Simulation summary

When rock salt zinc oxide (space group Fm-3m, no. 225) (+3.6% shear strain between [110] and [001]) is calculated with DFT (PBEsol), the E(ε) − E(0) is 3.338 meV atom⁻¹ and the shear component of the stress tensor is 3.043 GPa.